DFT results

With r2SCAN meta-GGA, we obtain for Sr2Ni4SnSi [P-3m1] an elastic constant C<sub>11</sub> of 177 GPa, an elastic constant C<sub>12</sub> of 78.6 GPa, an elastic constant C<sub>13</sub> of 24.0 GPa, an elastic constant C<sub>33</sub> of 111 GPa, an elastic constant C<sub>44</sub> of 16.2 GPa and an elastic constant C<sub>14</sub> of 0.7 GPa.
With r2SCAN+rVV10, we obtain for monoclinic BaLa<sub>4</sub>S<sub>5</sub> [C2/m, No. 12] a daylight transmittance of a 10 nm film of 77 %, a hyperbolic bandwidth of 0.00 eV and a mean interband ε″ (800–2500 nm) of 7.6.
Calculations on orthorhombic Ta<sub>5</sub>V [Cmcm, No. 63] with r2SCAN meta-GGA yield a Ta 5d PDOS per atom integrated over occupied states of 4.0, a DOS-weighted average of E − E<sub>F</sub> over occupied Ta 5d states of -1.79 eV, a V 3d PDOS per atom integrated over occupied states of 3.9 and a DOS-weighted average of E − E<sub>F</sub> over occupied V 3d states of -1.33 eV.
With r2SCAN meta-GGA, we obtain for orthorhombic Nb<sub>5</sub>Si [Cmmm, No. 65] an average Bader charge of Nb of 0.24 e and an average Bader charge of Si of -1.18 e.
Calculations on tetragonal PdCr(NH<sub>3</sub>)<sub>4</sub>O<sub>4</sub> [I4<sub>1</sub>/amd, No. 141] with r2SCAN+rVV10 yield a B<sub>0</sub> of 35 GPa.
With r2SCAN meta-GGA, we obtain for tetragonal MnPt<sub>5</sub>Sb [P4/mmm, No. 123] a logarithmic volume derivative of the magnetic moment of 0.26 and a bulk modulus of elasticity of 196 GPa.
Calculations on hexagonal LaGaSi [P6<sub>3</sub>/mmc, No. 194] with r2SCAN meta-GGA yield a L* value of 76, a color coordinate a* of 3, a CIELAB b* (+ yellow, − blue) of 10 and a C* (CIELAB color) of 10.
Calculations on Mn2CoNi [P4/mmm] with r2SCAN meta-GGA yield a L* value of 74, a color coordinate a* of 2, a CIELAB b* (+ yellow, − blue) of -1 and a C* (CIELAB color) of 2.